Within r²SCAN+rVV10, P63/mmc Os(10-10) on Fm-3m TaN(100) is found to have a separation work of 4.42 J/m2, a shortest distance across the interface of 2.37 Å and a Φ(film) − Φ(substrate) of 2.05 eV. Within r²SCAN+rVV10, the TiN (001)/tetragonal zirconia-type HfO2 (001) interface (remark: this method failed a lab check: a work of adhesion's change between two substrates) is found to have an ideal work of separation (W_sep) of 0.880 J/m2, a work of adhesion (lesser of the work of separation and twice the metal surface energy) of 0.881 J/m2 and an equilibrium wetting angle θeq of 120 degrees. Within r²SCAN+rVV10, the Cu (001)/Ta2C (01−11) interface is found to have an ideal work of separation (W_sep) of 3.41 J/m2, a work of adhesion (lesser of the work of separation and twice the metal surface energy) of 3.41 J/m2, an equilibrium wetting angle θeq of 46.4 degrees and a vertical distance across the interface of 1.99 Å. Within r²SCAN+rVV10, R-3m Ti8C5 (01-12) on a Fm-3m Al (100) substrate is found to have a separation work of 2.92 J/m2, a shortest distance across the interface of 2.04 Å and a Φ(film) − Φ(substrate) of -0.522 eV. Pbcn Mo2C (010) on a Fm-3m Ag (111) substrate was studied in r²SCAN+rVV10, where its separation work equals 2.76 J/m2 and its shortest distance across the interface equals 2.26 Å. Within r²SCAN+rVV10, P-3m1 La2O3 (0001) on a R-3m GaGeTe (0001) substrate is found to have a separation work of 0.398 J/m2, a shortest distance across the interface of 3.57 Å and an interface dipole potential step ΔV of 0.147 eV. P4/nmm ZrSiS (001) on a Fm-3m Au (100) substrate, coincidence cell 3 was studied in r²SCAN+rVV10, where its separation work equals 1.05 J/m2, its shortest distance across the interface equals 2.42 Å and its Φ(film) − Φ(substrate) equals -0.255 eV. P6_3/mmc WS2 (0001) on a Fd-3m Si (100) substrate, coincidence cell 4 was studied in r²SCAN+rVV10, where its separation work equals 0.417 J/m2, its shortest distance across the interface equals 2.44 Å and its interface dipole potential step ΔV equals -0.114 eV. Within r²SCAN+rVV10, P4_2/mnm GeO2 (100) on a P4_2/mnm MnO2 (100) substrate is found to have a separation work of 3.19 J/m2, a shortest distance across the interface of 1.90 Å and an interface dipole potential step ΔV of 0.782 eV. Within r²SCAN+rVV10, Fm-3m NbN (100) on a Pnma TiSi (210) substrate is found to have a separation work of 1.86 J/m2, a shortest distance across the interface of 1.91 Å and a Φ(film) − Φ(substrate) of -1.28 eV. P2_1/m HfS3 (001) on a Pn-3m Cu2O (110) substrate, coincidence cell 2 was studied in r²SCAN+rVV10, where its separation work equals 0.730 J/m2, its shortest distance across the interface equals 2.12 Å and its interface dipole potential step ΔV equals 0.144 eV. Within r²SCAN+rVV10, Fm-3m CaF2 (110) on a F-43m GaAs (110) substrate is found to have a separation work of 0.753 J/m2, a shortest distance across the interface of 2.03 Å and an interface dipole potential step ΔV of -2.03 eV. Within r²SCAN+rVV10, Pnma PtSi (011) on a Fm-3m TaN (100) substrate, coincidence cell 2 is found to have a separation work of 2.08 J/m2, a shortest distance across the interface of 1.81 Å and a Φ(film) − Φ(substrate) of 1.86 eV. Fm-3m NiSi2 (111) on a F-43m GaAs (110) substrate was studied in r²SCAN+rVV10 (remark: this method failed a lab check: work of separation), where its separation work equals 1.07 J/m2. Pnnm Zr2Se (010) on a F-43m BN (110) substrate was studied in r²SCAN+rVV10 (remark: this method failed a lab check: work of separation), where its separation work equals 1.94 J/m2. F-43m BeS (110) on a F-43m ZnS (110) substrate was studied in r²SCAN+rVV10, where its separation work equals 0.187 J/m2, its shortest distance across the interface equals 3.32 Å and its interface dipole potential step ΔV equals -0.0833 eV. Fm-3m TiN(100) on I41/amd BaCu2O2(001) was studied in r²SCAN+rVV10 (remark: this method failed a lab check: work of separation), where its separation work equals 1.40 J/m2. P4_12_12 SiO2 (101) on an I4_1/a SrAu2O4 (110) substrate was studied in r²SCAN+rVV10, where its separation work equals 2.68 J/m2, its shortest distance across the interface equals 1.62 Å and its interface dipole potential step ΔV equals 2.96 eV. Within r²SCAN+rVV10, Fd-3m Pd13Te3(110) on P-4m2 CdZnTe2(100) [zincblende (110)] (remark: this method failed a lab check: work of separation) is found to have a separation work of 1.48 J/m2. Cmcm YGe (001) on a Fm-3m Cu (111) substrate, coincidence cell 2 was studied in r²SCAN+rVV10, where its separation work equals 2.21 J/m2, its shortest distance across the interface equals 2.40 Å and its Φ(film) − Φ(substrate) equals -1.62 eV. Fm-3m Al (111) on an I4_1/amd Zr9S2 (001) substrate, coincidence cell 4 was studied in r²SCAN+rVV10, where its separation work equals 3.30 J/m2, its shortest distance across the interface equals 2.66 Å and its Φ(film) − Φ(substrate) equals 0.457 eV. R-3m Bi2Te2Se (0001) on a F-43m GaSb (111)A substrate was studied in r²SCAN+rVV10, where its separation work equals 0.425 J/m2, its shortest distance across the interface equals 2.94 Å and its interface dipole potential step ΔV equals 0.0956 eV. P-3m1 CaCd2As2 (0001) on a Fm-3m Cs2ZrCl6 (111) substrate was studied in r²SCAN+rVV10, where its separation work equals 0.354 J/m2, its shortest distance across the interface equals 3.02 Å and its interface dipole potential step ΔV equals 0.368 eV. I4_1/amd YSi2 (001) on a Fm-3m Ir2P (110) substrate, coincidence cell 4 was studied in r²SCAN+rVV10, where its separation work equals 3.60 J/m2, its shortest distance across the interface equals 2.33 Å and its Φ(film) − Φ(substrate) equals -0.545 eV.